{"compound": "Ca4MgTe2Se3", "space_group": "Imm2", "method": "G0W0 with spin-orbit coupling", "calculated band-gap energy [eV]": 3.06}
{"compound": "CsPt8Si8", "space_group": "P422", "method": "r2SCAN meta-GGA", "calculated band-gap energy [eV]": 0.00}
{"compound": "HgZn4Te5", "space_group": "R3m", "method": "an optimally tuned hybrid with spin-orbit coupling", "calculated band-gap energy [eV]": 1.25}
{"compound": "Ba26LuO26N", "space_group": "Fm-3m", "method": "r2SCAN0", "calculated band-gap energy [eV]": 3.15}
{"compound": "As10Cs2Na2P2Si11Sn", "space_group": "Pm", "method": "HSE06 hybrid DFT", "calculated band-gap energy [eV]": 1.99}
{"compound": "NaCd26Se26At", "space_group": "R3m", "method": "HSEsol", "calculated band-gap energy [eV]": 1.41}
{"compound": "HoLi2Te4Y", "space_group": "P3m1", "method": "HSE06 hybrid DFT", "remark": "4f levels left out", "calculated band-gap energy [eV]": 1.98}
{"compound": "SrPbYTaO6", "space_group": "R3", "method": "HSE06 hybrid DFT", "calculated band-gap energy [eV]": 4.74}
{"compound": "LiNa14", "space_group": "P42/mnm", "method": "r2SCAN meta-GGA", "calculated band-gap energy [eV]": 0.00}
{"compound": "RuTa4", "space_group": "I4/m", "method": "r2SCAN meta-GGA", "calculated band-gap energy [eV]": 0.00}
{"compound": "HgZn4BeTe6", "space_group": "C222", "method": "G0W0 with spin-orbit coupling", "calculated band-gap energy [eV]": 2.00}
{"compound": "Bi6Al5IrW6O36", "space_group": "P321", "method": "HSE06 hybrid DFT", "calculated band-gap energy [eV]": 2.55}